Relaxed structures from a DFT study of interstitial B in Ga3AlP4 (P-43m)

They can include metastable forms and reference structures, such as a clean host or a free molecule. Learned potentials proposed many of the starting structures, and made any amorphous part.

A periodic cell (Al6BGa18P24, charge +3), relaxed in r2SCAN with forces of up to 0.15 eV/Å left:
49
Lattice="-5.4595 -5.4595 5.4595 -5.4595 5.4595 5.4595 -5.4595 0 -10.9189" pbc="T T T"
P -6.595 -1.155 -9.657
Ga -8.114 0.044 -8.161
P -9.502 -1.329 -6.81
P -6.826 1.431 -6.795
B -10.823 -5.367 -5.364
Ga -8.196 -2.752 -5.446
Al -10.863 0.032 -5.404
Al -5.487 0.004 -5.438
Ga -8.192 2.765 -5.379
P -9.663 -4.198 -4.211
P -6.826 -1.379 -4.064
P -9.503 1.373 -4.052
P -12.272 -1.33 -4.049
Ga -10.9 -2.752 -2.753
Ga -2.824 0.142 -2.793
Ga -8.149 0.003 -2.69
Ga -13.62 0.055 -2.671
Ga -10.821 2.771 -2.735
P -6.821 -4.085 -1.365
P -9.53 -1.376 -1.385
P -12.243 1.434 -1.38
P -4.043 -1.342 -1.335
P -6.791 1.388 -1.325
P -9.524 4.143 -1.325
P -15.101 -1.156 -1.151
Ga -8.154 -2.691 -0.012
Al -10.895 0.009 -0.033
Ga -8.191 2.724 0.029
Al -5.46 0.02 0.058
P -9.591 -3.997 1.351
P -6.798 -1.382 1.426
P -12.266 -1.315 1.373
P -9.539 1.362 1.367
P -4.011 1.366 1.372
P -6.795 4.128 1.442
Ga -13.671 0.016 2.703
Ga -8.186 0.026 2.726
Ga -10.904 2.709 2.719
Ga -5.32 2.68 2.705
Ga -10.931 -2.666 2.772
Ga -5.404 -2.709 2.797
P -9.493 -1.365 4.125
P -6.787 1.417 4.124
Al -6.733 4.23 4.162
P -6.616 -4.184 4.302
Al -10.886 0.024 5.448
Ga -8.124 -2.705 5.508
Ga -8.214 2.688 5.58
P -9.555 1.371 6.887

A periodic cell (Al6BGa18P24, charge +1), relaxed in r2SCAN with forces of up to 0.36 eV/Å left:
49
Lattice="-5.4595 -5.4595 5.4595 -5.4595 5.4595 5.4595 -5.4595 0 -10.9189" pbc="T T T"
P -6.825 1.362 -7.095
Al -5.497 0.021 -5.585
Ga -8.187 2.694 -5.578
Ga -8.271 -2.781 -5.428
Al -10.934 -0.127 -5.429
P -9.812 -4.093 -4.09
P -12.268 -1.644 -4.09
P -6.84 -1.356 -4.148
P -9.56 1.332 -4.142
P -4.155 1.359 -4.144
B -11.325 -3.118 -3.107
Ga -2.782 -0.033 -2.774
Ga -8.031 0.162 -2.822
Ga -10.944 2.705 -2.756
Ga -5.478 -2.654 -2.695
Ga -10.221 -1.968 -1.968
P -6.859 -4.102 -1.415
P -12.317 1.323 -1.376
P -6.736 1.465 -1.386
P -9.577 4.06 -1.39
P -4.107 -1.358 -1.337
P -8.946 -0.757 -0.773
Al -5.48 -0.005 -0.006
Ga -8.196 2.736 -0.01
Ga -8.048 -2.813 0.139
Al -10.969 0.151 0.146
P -12.345 -1.353 1.318
P -4.146 1.344 1.349
P -6.73 -1.399 1.446
P -6.842 4.08 1.354
P -9.549 1.458 1.459
Ga -10.896 -2.645 2.682
Ga -2.81 -0.083 2.665
Ga -13.77 0.018 2.692
Ga -8.16 0.001 2.736
Ga -5.491 2.69 2.729
Ga -5.409 -2.82 2.769
P -6.881 -4.139 4.044
P -4.1 -1.426 4.099
P -9.554 -1.333 4.055
P -6.81 1.308 4.135
P -4.131 4.063 4.066
Ga -8.272 -2.791 5.383
Al -10.944 -0.019 5.434
Ga -8.217 2.668 5.441
Al -5.551 5.387 5.398
P -9.535 1.283 6.815
P -6.87 4.03 6.796
Ga -8.162 -0.131 8.158

A periodic cell (Al6BGa18P24, charge -1), relaxed in r2SCAN with forces of up to 0.25 eV/Å left:
49
Lattice="-5.4595 -5.4595 5.4595 -5.4595 5.4595 5.4595 -5.4595 0 -10.9189" pbc="T T T"
P -6.82 1.349 -6.859
Ga -8.303 -2.706 -5.702
Al -5.385 -0.086 -5.62
Ga -8.179 2.701 -5.456
Al -10.907 5.428 -5.457
P -6.748 -1.548 -4.398
P -9.529 -4.06 -4.215
P -9.514 1.271 -4.124
P -4.214 1.291 -4.047
P -12.226 4.064 -4.042
Ga -8.059 -0.176 -2.866
Ga -10.919 -2.799 -2.812
Ga -2.794 -0.054 -2.723
Ga -10.805 2.692 -2.679
Ga -5.544 2.7 -2.719
Ga -5.55 -2.818 -1.901
P -9.498 -1.478 -1.493
P -12.292 1.313 -1.455
P -9.402 4.17 -1.546
P -6.867 1.291 -1.392
P -4.048 -1.287 -1.109
P -7.023 -4.319 -0.961
Al -10.885 -0.11 -0.185
Ga -8.269 2.74 -0.114
Ga -8.347 -2.748 0.119
Al -5.547 0.045 0.104
P -9.724 1.409 1.153
P -12.22 -1.377 1.284
P -6.982 -1.318 1.414
P -4.137 1.395 1.398
P -6.902 3.956 1.448
B -11.412 2.25 1.641
Ga -12.885 0.753 2.164
Ga -5.585 -2.729 2.715
Ga -2.729 0.006 2.688
Ga -8.396 0.106 2.723
Ga -5.515 2.673 2.819
P -4.206 -1.309 3.962
P -6.875 -4.143 4.103
P -9.646 -1.374 4.105
P -6.926 1.336 4.146
P -4.112 4.05 4.107
Ga -8.247 -2.744 5.429
Al -5.507 -0.026 5.45
Al -10.958 -0.142 5.638
Ga -8.166 2.71 5.599
P -6.861 -1.412 6.79
P -9.614 1.336 6.879
Ga -8.212 -0.052 8.172

A periodic cell (Al6BGa18P24, atomic moments summing to 0.5 μB), relaxed in r2SCAN with forces of up to 0.25 eV/Å left:
49
Lattice="-5.4595 -5.4595 5.4595 -5.4595 5.4595 5.4595 -5.4595 0 -10.9189" pbc="T T T"
P -6.814 1.338 -7.126
Al -5.496 0.021 -5.589
Ga -8.142 2.698 -5.589
Ga -8.265 -2.767 -5.413
Al -10.93 -0.131 -5.423
P -6.83 -1.352 -4.151
P -4.147 1.359 -4.151
P -12.249 -1.678 -4.106
P -9.55 1.328 -4.149
P -9.783 -4.065 -4.05
B -11.262 -3.12 -3.103
Ga -2.775 -0.033 -2.78
Ga -8.07 0.107 -2.812
Ga -10.932 2.706 -2.757
Ga -5.469 -2.658 -2.703
Ga -13.567 -0.148 -2.749
Ga -10.785 -1.741 -1.727
P -12.304 1.346 -1.36
P -6.746 1.451 -1.406
P -9.569 4.063 -1.385
P -4.106 -1.353 -1.339
P -8.94 -0.836 -0.849
Al -5.499 -0.006 -0.011
Ga -8.185 2.723 -0.018
Ga -8.075 -2.803 0.088
Al -10.921 0.125 0.118
P -12.334 -1.335 1.33
P -4.144 1.335 1.34
P -6.831 4.08 1.345
P -6.738 -1.416 1.432
P -9.543 1.459 1.451
Ga -10.899 -2.648 2.682
Ga -2.81 -0.105 2.658
Ga -13.752 0.025 2.71
Ga -8.154 0.001 2.717
Ga -5.474 2.695 2.728
Ga -5.403 -2.821 2.755
P -6.859 -4.154 4.039
P -9.543 -1.338 4.049
P -4.105 -1.431 4.102
P -6.802 1.302 4.125
P -12.295 1.354 4.054
P -4.109 4.065 4.069
Ga -8.259 -2.804 5.37
Al -10.92 -0.017 5.434
Ga -8.208 2.667 5.431
Al -5.504 5.411 5.423
P -9.509 1.277 6.818
P -6.853 4.031 6.782

A periodic cell (Al6BGa18P24, charge -3), relaxed in r2SCAN with forces of up to 0.11 eV/Å left:
49
Lattice="-5.4595 -5.4595 5.4595 -5.4595 5.4595 5.4595 -5.4595 0 -10.9189" pbc="T T T"
P -6.789 1.382 -6.832
Ga -7.897 -2.418 -5.841
Ga -8.129 2.73 -5.49
Al -5.467 0.03 -5.418
Al -10.768 -5.348 -5.277
P -9.494 1.352 -4.19
P -12.228 -1.401 -4.072
P -6.852 -1.261 -4.052
P -4.077 1.37 -4.042
B -9.764 -4.421 -3.687
Ga -10.781 2.825 -2.939
Ga -10.738 -2.878 -2.783
Ga -5.558 -2.734 -2.715
Ga -13.62 0.016 -2.732
Ga -2.706 -0.009 -2.663
Ga -5.511 2.673 -2.683
Ga -8.311 -0.005 -2.648
P -12.112 1.503 -1.697
P -6.913 -4.088 -1.321
P -4.144 -1.377 -1.343
P -15.009 -1.338 -1.337
P -6.876 1.324 -1.292
P -9.738 -1.271 -1.248
P -9.621 3.964 -1.208
Ga -8.276 -2.656 0.003
Al -5.482 -0.013 0.045
Al -11.356 0.166 0.116
Ga -8.262 2.635 0.114
P -13.9 1.084 0.448
P -1.381 -1.342 1.264
P -4.09 1.393 1.337
P -6.865 -1.357 1.403
P -9.686 1.313 1.422
P -6.854 4.044 1.409
P -12.381 -1.424 1.525
Ga -5.466 -2.734 2.734
Ga -2.672 0.059 2.671
Ga -8.279 -0.021 2.761
Ga -5.428 2.717 2.776
Ga -13.892 -0.028 2.902
P -4.115 -1.249 3.984
P -6.758 -4.099 4.149
P -9.603 -1.394 4.141
P -6.871 1.351 4.093
Ga -8.149 -2.708 5.467
Al -11.001 -0.006 5.476
Al -5.483 -0.001 5.458
Ga -8.238 2.706 5.479
P -9.602 1.332 6.82

A periodic cell (Al6BGa18P24, charge -2, atomic moments summing to 0.4 μB), relaxed in r2SCAN with forces of up to 0.21 eV/Å left:
49
Lattice="-5.4595 -5.4595 5.4595 -5.4595 5.4595 5.4595 -5.4595 0 -10.9189" pbc="T T T"
P -6.825 1.39 -6.794
Ga -7.983 -2.437 -5.806
Ga -8.164 2.759 -5.472
Al -10.845 -5.371 -5.358
Al -5.471 0.02 -5.422
P -12.255 -1.376 -4.071
P -6.844 -1.312 -4.068
P -9.498 1.361 -4.147
P -4.102 1.377 -4.046
B -9.801 -4.367 -3.623
Ga -10.837 -2.849 -2.766
Ga -10.799 2.783 -2.845
Ga -5.53 -2.755 -2.714
Ga -13.63 0.004 -2.701
Ga -8.256 -0.01 -2.679
Ga -2.726 0 -2.681
Ga -5.531 2.731 -2.72
P -12.119 1.449 -1.563
P -4.134 -1.381 -1.351
P -6.886 -4.102 -1.32
P -9.641 -1.346 -1.31
P -6.859 1.344 -1.321
P -9.595 3.973 -1.201
Ga -8.234 -2.7 0.019
Al -11.07 0.041 0.03
Al -5.477 -0.009 0.02
Ga -8.226 2.645 0.107
P -14.159 1.047 0.366
P -1.354 -1.334 1.334
P -4.092 1.389 1.322
P -6.85 -1.361 1.392
P -9.618 1.31 1.429
P -6.844 4.064 1.404
P -12.379 -1.323 1.457
Ga -5.46 -2.731 2.734
Ga -2.693 0.082 2.686
Ga -5.441 2.701 2.748
Ga -8.236 -0.028 2.775
Ga -13.891 -0.007 2.9
P -4.133 -1.227 3.987
P -6.798 -4.077 4.134
P -9.604 -1.38 4.124
P -6.856 1.36 4.109
P -4.127 4.085 4.1
Ga -8.177 -2.688 5.462
Al -10.967 0 5.486
Al -5.479 0.018 5.479
Ga -8.208 2.733 5.485
P -9.568 1.35 6.837

A periodic cell (Al6BGa18P24, charge +2, atomic moments summing to 0.5 μB), relaxed in r2SCAN with forces of up to 0.16 eV/Å left:
49
Lattice="-5.4595 -5.4595 5.4595 -5.4595 5.4595 5.4595 -5.4595 0 -10.9189" pbc="T T T"
P -6.599 -1.167 -9.653
Ga -8.096 0.031 -8.177
P -9.495 -1.332 -6.82
P -6.828 1.438 -6.797
B -10.821 -5.36 -5.355
Ga -8.193 -2.746 -5.444
Al -10.874 0.025 -5.421
Al -5.488 0.019 -5.444
Ga -8.196 2.777 -5.384
P -9.659 -4.178 -4.198
P -6.816 -1.375 -4.066
P -9.508 1.374 -4.061
P -12.278 -1.327 -4.043
Ga -2.822 0.152 -2.803
Ga -10.9 -2.737 -2.747
Ga -8.144 0.016 -2.701
Ga -10.823 2.781 -2.738
Ga -13.637 0.037 -2.649
P -6.82 -4.078 -1.362
P -9.527 -1.358 -1.387
P -12.244 1.438 -1.382
P -4.042 -1.346 -1.34
P -6.792 1.392 -1.327
P -9.522 4.146 -1.325
P -15.107 -1.166 -1.149
Ga -8.157 -2.681 -0.01
Al -10.896 0.02 -0.027
Al -5.453 0.001 0.04
Ga -8.186 2.733 0.035
P -9.607 -3.979 1.333
P -3.998 1.328 1.348
P -6.793 -1.383 1.429
P -12.272 -1.304 1.378
P -9.533 1.359 1.375
P -6.796 4.121 1.432
Ga -13.673 0.037 2.708
Ga -8.169 0.022 2.744
Ga -10.893 2.717 2.729
Ga -5.298 2.675 2.687
Ga -10.931 -2.658 2.767
Ga -5.408 -2.726 2.807
P -9.494 -1.368 4.13
P -6.785 1.418 4.127
Al -6.74 4.213 4.159
P -6.621 -4.183 4.301
Ga -8.116 -2.716 5.507
Al -10.902 0.003 5.456
Ga -8.226 2.683 5.609
P -9.576 1.333 6.901

A periodic cell (Al6BGa18P24, charge +2, atomic moments summing to 0.6 μB), relaxed in r2SCAN with forces of up to 0.14 eV/Å left:
49
Lattice="-5.4595 -5.4595 5.4595 -5.4595 5.4595 5.4595 -5.4595 0 -10.9189" pbc="T T T"
P -6.8 -1.348 -9.512
Ga -8.183 -0.023 -8.143
P -9.549 -1.402 -6.823
P -6.824 1.361 -6.823
Al -5.469 -0.008 -5.474
Ga -8.18 2.708 -5.464
Ga -8.18 -2.75 -5.437
P -9.531 -4.1 -4.077
P -12.267 -1.388 -4.101
P -6.849 -1.337 -4.103
P -4.097 1.322 -4.099
P -9.605 1.356 -4.141
Ga -8.264 -0.023 -2.753
Ga -10.91 -2.751 -2.723
Ga -5.533 -2.597 -2.651
Ga -13.55 -0.021 -2.687
Ga -2.721 0.008 -2.72
Ga -5.536 2.601 -2.75
Ga -10.91 2.708 -2.72
P -6.907 1.314 -1.353
P -9.558 4.11 -1.387
P -9.549 -1.392 -1.343
P -14.966 -1.335 -1.337
P -4.112 -1.293 -1.327
P -12.211 1.357 -1.296
Ga -8.206 -2.849 -0.074
Ga -8.113 2.852 -0.065
Al -16.348 -0.008 0.034
Al -5.49 0.043 0.028
Al -10.86 -0.041 0.071
P -6.688 -1.606 1.253
P -6.788 4.166 1.348
P -12.267 -1.402 1.38
P -4.11 1.324 1.433
P -9.471 1.544 1.462
Ga -8.189 -0.841 2.736
Ga -13.634 -0.026 2.702
B -8.181 1.222 2.748
Ga -5.364 2.866 2.67
Ga -5.364 -2.858 2.767
P -12.246 1.322 4.043
P -6.881 1.546 4.019
P -6.802 -4.138 4.118
P -9.676 -1.609 4.229
Al -5.495 -0.04 5.406
Al -10.869 0.044 5.453
Ga -8.243 2.852 5.541
Ga -8.147 -2.847 5.55
P -9.45 1.315 6.831

A periodic cell (Al6BGa18P24, charge +1), relaxed in r2SCAN with forces of up to 0.21 eV/Å left:
49
Lattice="-5.4595 -5.4595 5.4595 -5.4595 5.4595 5.4595 -5.4595 0 -10.9189" pbc="T T T"
P -6.818 -1.329 -9.54
P -6.836 1.378 -6.8
Ga -8.219 -2.695 -5.492
Al -5.483 -0.09 -5.541
Al -10.929 -5.436 -5.447
Ga -8.095 2.767 -5.348
P -3.975 1.114 -4.211
P -9.606 -4.013 -4.115
P -6.853 -1.367 -4.107
P -9.543 1.369 -4.091
Ga -11.028 -2.713 -2.763
Ga -10.908 2.745 -2.771
Ga -5.468 -2.677 -2.724
Ga -8.31 -0.111 -2.746
Ga -2.635 -0.107 -2.714
Ga -5.483 1.872 -2.701
P -12.3 1.431 -1.405
P -9.519 4.093 -1.436
P -6.867 -3.969 -1.328
P -9.685 -1.38 -1.344
P -4.085 -1.363 -1.341
P -14.949 -1.338 -1.294
P -6.992 1.093 -1.216
Ga -8.264 -2.657 0.042
Al -10.898 0.163 -0.042
Ga -8.144 2.804 -0.027
Al -5.458 -0.094 0.097
P -4.103 1.378 1.348
P -9.535 1.486 1.34
P -6.877 -1.372 1.448
P -6.715 4.078 1.352
P -12.219 -1.094 1.465
B -10.938 -1.617 2.74
Ga -2.738 0.029 2.733
Ga -8.128 0.189 2.687
Ga -5.49 -2.719 2.783
Ga -13.725 0.189 2.778
Ga -5.369 2.748 2.772
P -9.644 -1.092 3.992
P -6.857 -4.095 4.1
P -4.122 -1.326 4.087
P -6.79 1.444 4.121
Ga -8.304 -2.689 5.351
Al -5.471 0.024 5.456
Al -10.966 0.161 5.507
Ga -8.18 2.761 5.496
P -6.908 -1.339 6.761
P -9.559 1.428 6.871
Ga -8.198 0.023 8.193

A periodic cell (Al6BGa18P24, atomic moments summing to 0.4 μB), relaxed in r2SCAN with forces of up to 0.26 eV/Å left:
49
Lattice="-5.4595 -5.4595 5.4595 -5.4595 5.4595 5.4595 -5.4595 0 -10.9189" pbc="T T T"
Ga -8.152 -0.038 -8.171
P -6.76 1.302 -6.811
P -9.525 4.072 -6.826
Ga -8.245 -2.759 -5.455
Al -5.471 -0.163 -5.468
Al -10.897 -0.027 -5.454
Ga -8.134 2.705 -5.526
Al -10.902 5.422 -5.458
P -3.98 1.058 -4.155
P -9.525 1.394 -4.172
P -9.533 -4.164 -4.074
P -12.224 -1.394 -4.072
P -6.869 -1.446 -4.068
P -12.271 4.071 -4.082
Ga -8.134 0.1 -2.833
Ga -10.92 2.666 -2.757
Ga -10.853 -2.774 -2.694
Ga -5.589 -2.807 -2.595
Ga -2.714 -0.184 -2.646
P -9.64 -1.097 -1.49
P -12.337 1.383 -1.378
P -6.74 1.372 -1.421
P -9.55 3.981 -1.393
P -4.138 -1.455 -1.276
B -8.139 -3.889 0.04
Ga -8.158 -1.941 0.007
Al -10.98 0.089 0.013
Al -5.354 0.096 0
Ga -8.17 2.673 0.005
P -12.198 -1.455 1.294
P -9.604 1.376 1.433
P -3.992 1.387 1.387
P -6.79 3.983 1.402
P -6.688 -1.081 1.507
Ga -10.752 -2.812 2.61
Ga -5.483 -2.772 2.694
Ga -13.633 -0.183 2.655
Ga -8.209 0.103 2.842
Ga -5.413 2.669 2.761
P -6.808 -4.162 4.073
P -9.472 -1.445 4.076
P -4.111 -1.395 4.081
P -12.372 1.06 4.169
P -6.807 1.393 4.177
Ga -8.09 -2.755 5.458
Al -10.874 -0.157 5.477
Ga -8.195 2.7 5.535
P -9.572 1.301 6.82
Ga -8.184 -0.037 8.182

A periodic cell (Al6BGa18P24, atomic moments summing to 0.4 μB), relaxed in r2SCAN with forces of up to 0.38 eV/Å left:
49
Lattice="-5.4595 -5.4595 5.4595 -5.4595 5.4595 5.4595 -5.4595 0 -10.9189" pbc="T T T"
Ga -8.209 -0.119 -8.045
P -9.615 -1.467 -6.757
P -6.868 1.351 -6.782
Al -5.459 -0.034 -5.501
Ga -8.282 2.751 -5.478
Ga -8.21 -2.734 -5.379
P -9.614 -4.093 -4.074
P -6.813 -1.365 -4.092
P -9.592 1.34 -4.114
P -12.176 -1.233 -3.753
Ga -2.687 -0.091 -2.918
Ga -8.178 -0.003 -2.755
Ga -10.948 2.727 -2.767
Ga -10.85 -2.759 -2.58
Ga -13.709 0.094 -2.596
P -6.769 1.376 -1.466
P -4.036 -1.363 -1.444
P -9.556 4.085 -1.432
P -9.464 -1.372 -1.317
P -12.299 1.431 -1.312
Al -5.362 0.053 -0.1
Ga -8.155 2.716 -0.126
Ga -8.068 -2.775 -0.037
Al -10.905 0.008 -0.039
P -9.515 -4.136 1.245
P -6.715 -1.339 1.248
P -6.745 4.005 1.235
P -12.331 -1.346 1.259
P -9.526 1.413 1.258
P -1.42 -1.355 1.361
P -4.178 1.219 1.618
Ga -10.941 -2.754 2.526
Ga -8.142 0.037 2.544
Ga -5.416 -2.752 2.614
Ga -13.657 -0.014 2.681
Ga -10.881 2.72 2.688
Ga -5.54 2.714 2.798
P -6.939 -4.034 3.842
P -9.441 -1.465 3.764
P -12.198 1.288 4.03
P -6.878 1.314 4.098
P -4.22 4.161 4.129
B -8.185 -2.731 4.317
Al -10.778 -0.139 5.325
Al -5.621 -5.344 5.444
Ga -8.2 2.718 5.43
Al -5.524 -0.054 5.474
Ga -8.172 -2.708 6.263
P -9.527 1.302 6.751

A periodic cell (Al6BGa18P24, charge -1), relaxed in r2SCAN with forces of up to 0.27 eV/Å left:
49
Lattice="-5.4595 -5.4595 5.4595 -5.4595 5.4595 5.4595 -5.4595 0 -10.9189" pbc="T T T"
P -9.525 -1.492 -6.784
P -6.957 1.221 -6.736
Ga -8.125 -2.969 -5.573
Ga -8.161 2.873 -5.576
Al -5.609 -0.092 -5.311
Al -10.161 -0.523 -4.699
P -9.711 1.781 -4.251
P -9.576 -4.201 -4.117
P -12.238 -1.495 -4.051
P -4.147 1.316 -4.063
P -6.979 -1.634 -4.028
B -8.659 -1.118 -3.194
Ga -8.242 0.79 -2.792
Ga -11.027 -2.972 -2.657
Ga -2.774 -0.028 -2.703
Ga -11.042 2.874 -2.704
P -9.483 -1.636 -1.508
P -12.181 1.227 -1.48
P -4.133 -1.433 -1.397
P -6.723 1.559 -1.275
P -9.624 4.126 -1.297
Al -10.757 -0.095 -0.135
Ga -8.183 -2.85 0.006
Al -5.475 -0.053 -0.02
Ga -8.207 2.807 0.065
P -12.208 -1.338 1.3
P -1.476 -1.318 1.349
P -9.495 1.3 1.328
P -4.14 1.348 1.347
P -6.828 -1.424 1.35
P -6.829 4.112 1.42
Ga -5.469 -2.777 2.745
Ga -10.834 -2.64 2.724
Ga -13.657 -0.045 2.72
Ga -2.863 -0.048 2.745
Ga -10.921 2.589 2.714
Ga -8.07 0.043 2.762
Ga -5.52 2.665 2.769
P -6.845 -4.144 4.088
P -9.47 -1.337 4.104
P -12.262 1.251 4.119
P -6.697 1.26 4.206
Ga -8.158 2.664 5.386
Al -5.477 5.393 5.437
Ga -8.162 -2.771 5.458
Al -10.884 -0.058 5.491
P -9.542 1.361 6.8
Ga -8.153 -0.037 8.072
P -9.555 -1.316 9.442

A periodic cell (Al6BGa18P24, charge -1), relaxed in r2SCAN with forces of up to 0.18 eV/Å left:
49
Lattice="-5.4595 -5.4595 5.4595 -5.4595 5.4595 5.4595 -5.4595 0 -10.9189" pbc="T T T"
P -6.865 1.211 -6.828
Ga -8.097 2.784 -5.577
Ga -8.236 -2.688 -5.468
Al -10.874 -0.006 -5.402
Al -5.433 -0.05 -5.446
P -9.484 -4.235 -4.199
P -9.455 1.49 -4.224
P -6.823 -1.377 -4.061
P -4.031 1.285 -4.084
P -12.243 4.083 -4.126
P -12.15 -1.464 -4.03
Ga -13.538 -0.009 -2.761
Ga -7.998 0.253 -2.818
Ga -10.863 2.726 -2.755
Ga -10.821 -3.066 -2.686
Ga -2.68 -0.054 -2.726
P -9.974 -0.406 -1.904
B -9.534 -2.106 -1.416
P -12.322 1.472 -1.352
P -6.674 1.462 -1.358
P -9.5 4.1 -1.383
P -4.054 -1.38 -1.342
Ga -8.184 -2.836 -0.083
Al -5.424 -0.019 -0.001
Ga -8.134 2.745 -0.016
Al -10.901 0.23 0.068
P -12.151 -1.36 1.286
P -6.813 -1.418 1.306
P -4.042 1.337 1.333
P -9.463 1.431 1.429
P -6.753 4.075 1.354
Ga -5.444 -2.76 2.692
Ga -10.775 -2.704 2.684
Ga -13.551 -0.054 2.678
Ga -2.749 -0.079 2.709
Ga -8.093 -0.018 2.717
Ga -5.394 2.687 2.702
Ga -10.888 2.73 2.771
P -6.782 -4.13 4.066
P -9.432 -1.388 4.086
P -4.142 -1.368 4.085
P -12.186 1.276 4.083
P -6.76 1.352 4.099
Al -10.819 -0.048 5.447
Ga -8.144 2.706 5.446
Al -5.411 5.392 5.381
Ga -8.081 -2.742 5.477
P -9.491 1.347 6.807
P -9.487 -1.367 9.456

A periodic cell (Al6BGa18P24, charge -1, atomic moments summing to 1 μB), relaxed in r2SCAN with forces of up to 0.34 eV/Å left:
49
Lattice="-5.4595 -5.4595 5.4595 -5.4595 5.4595 5.4595 -5.4595 0 -10.9189" pbc="T T T"
Ga -8.172 -0.051 -8.197
P -6.828 1.282 -6.811
Ga -8.106 2.845 -5.584
Ga -8.178 -2.741 -5.484
Al -5.389 -0.038 -5.471
Al -10.845 -0.018 -5.411
P -9.451 1.53 -4.266
P -9.494 -4.122 -4.086
P -12.208 -1.441 -4.075
P -6.736 -1.421 -4.139
P -4.034 1.272 -4.053
P -12.235 4.073 -4.102
Ga -7.901 0.235 -2.99
Ga -13.551 0.019 -2.77
Ga -2.671 -0.061 -2.712
Ga -10.856 2.695 -2.735
Ga -10.833 -2.846 -2.618
P -9.934 -0.463 -2.255
P -4.049 -1.417 -1.375
P -6.709 1.393 -1.369
P -9.487 4.081 -1.39
P -12.235 1.363 -1.328
B -9.737 -1.821 -1.024
Ga -8.251 -2.779 -0.026
Al -10.796 -0.112 -0.037
Al -5.421 -0.057 -0.011
Al -16.323 -0.011 0.002
Ga -8.143 2.711 -0.021
P -12.206 -1.375 1.349
P -6.799 -1.428 1.331
P -9.481 1.315 1.333
P -4.055 1.322 1.343
P -6.763 4.061 1.353
Ga -5.43 -2.767 2.712
Ga -10.816 -2.736 2.704
Ga -13.566 -0.026 2.712
Ga -8.097 -0.021 2.711
Ga -10.866 2.662 2.716
Ga -5.397 2.698 2.72
P -6.785 -4.126 4.096
P -9.476 -1.369 4.081
P -4.09 -1.387 4.088
P -12.237 1.335 4.103
P -6.752 1.337 4.102
Al -10.859 -0.022 5.447
Ga -8.133 2.708 5.443
Ga -8.142 -2.743 5.458
P -9.49 1.354 6.802
P -9.508 -1.307 9.473

A periodic cell (Al6BGa18P24, charge -2, atomic moments summing to 0.4 μB), relaxed in r2SCAN with forces of up to 0.30 eV/Å left:
49
Lattice="-5.4595 -5.4595 5.4595 -5.4595 5.4595 5.4595 -5.4595 0 -10.9189" pbc="T T T"
P -6.921 1.354 -6.902
Al -5.498 -0.088 -5.668
Ga -8.222 -2.736 -5.52
Ga -8.2 2.733 -5.488
P -9.6 -4.112 -4.16
P -6.795 -1.418 -4.189
P -9.474 1.233 -4.15
P -4.163 1.323 -4.193
P -11.404 4.319 -3.159
Ga -10.951 -2.766 -2.763
Ga -8.131 -0.093 -2.783
Ga -2.805 0.018 -2.761
Ga -5.469 2.684 -2.765
Ga -10.592 2.368 -2.475
P -9.558 -1.399 -1.405
P -4.144 -1.406 -1.43
P -6.81 1.311 -1.395
P -12.294 1.249 -1.324
P -9.346 3.948 -1.208
Ga -8.202 -2.757 -0.025
Al -10.913 -0.07 0.015
Al -5.454 -0.021 -0.042
Al -0.234 -0.012 0.041
Ga -8.025 2.659 0.127
B -1.81 -1.054 1.032
P -6.839 -1.364 1.321
P -4.254 1.488 1.321
P -12.298 -1.404 1.372
P -9.53 1.313 1.36
P -6.792 4.142 1.437
Ga -2.839 0.041 2.482
Ga -5.482 -2.736 2.678
Ga -13.719 -0.055 2.707
Ga -8.178 -0.016 2.743
Ga -10.93 2.692 2.669
Ga -5.506 2.78 2.807
P -6.884 -4.044 4.025
P -4.106 -1.353 4.008
P -9.591 -1.368 4.063
P -12.309 1.344 4.052
P -6.861 1.374 4.127
P -4.169 4.132 4.17
Ga -8.239 -2.724 5.431
Al -5.475 -0.041 5.417
Al -10.93 0.011 5.451
Ga -8.159 2.865 5.508
P -6.86 -1.375 6.804
P -9.551 1.366 6.793
Ga -8.247 -0.037 8.19

A periodic cell (Al6BGa18P24, charge -3), relaxed in r2SCAN with forces of up to 0.17 eV/Å left:
49
Lattice="-5.4595 -5.4595 5.4595 -5.4595 5.4595 5.4595 -5.4595 0 -10.9189" pbc="T T T"
P -6.77 -1.33 -9.49
Ga -8.198 -0.034 -8.092
P -6.804 1.376 -6.8
P -9.596 -1.297 -6.648
Al -5.45 -0.021 -5.464
Ga -8.197 2.765 -5.482
Ga -8.187 -2.649 -5.316
Al -11.021 -0.02 -5.17
P -4.054 1.297 -4.132
P -9.494 1.43 -4.056
P -9.559 -4.028 -3.982
P -6.78 -1.322 -3.991
B -12.064 -0.991 -3.652
Ga -5.603 2.64 -2.943
Ga -11.05 -2.525 -2.759
Ga -2.643 -0.083 -2.788
Ga -8.206 0.016 -2.668
Ga -10.85 2.763 -2.675
Ga -13.373 0.099 -2.53
P -14.966 -1.308 -1.369
P -6.801 1.343 -1.355
P -9.5 -1.396 -1.293
P -4.02 -1.371 -1.341
P -9.472 4.12 -1.333
P -12.176 1.546 -1.147
Ga -8.091 -2.798 0.005
Al -5.448 -0.058 0.022
Ga -8.102 2.743 0.023
Al -16.297 0.002 0.062
Al -10.819 0.043 0.058
P -12.326 -1.296 1.285
P -6.674 4.076 1.324
P -6.787 -1.402 1.405
P -4.126 1.254 1.408
P -9.446 1.382 1.426
Ga -5.402 -2.674 2.828
Ga -8.133 -0.072 2.825
Ga -13.559 0.076 2.798
Ga -10.871 2.703 2.788
Ga -5.419 2.731 2.778
P -9.699 -1.557 3.787
P -6.757 -4.205 4.053
P -12.069 1.27 4.223
P -6.757 1.35 4.166
Ga -8.464 -3.08 5.122
Ga -8.121 2.735 5.526
Al -10.333 -0.239 5.655
P -7.944 -1.104 5.94
P -9.422 1.465 7.021
